Computed values

Mo native oxide, modeled as a-MoO$_3$ with 4.1 OH/nm², reaction MoCl5 → MoCl4* + Cl* at a full inhibitor layer of acetic acid (bound by AcOH + OH* → C2H3O2* + H2O; 4.1 per nm²), less one molecule per cell,, 1.46 nm² supercell
functional: HSE06-D3(BJ)//r2SCAN+rVV10
remark: not checked against measurements; a product has no bond to the surface, and might desorb; a structure isn't fully relaxed; its electronic state is in doubt; may be too low, as electrons probably enter the slab's coarsely sampled conduction band; one patch of a glass that a learned potential made; the reference layer relaxed to a lower form
reaction energy (from the separated reactants to the adsorbed products): -1.23 eV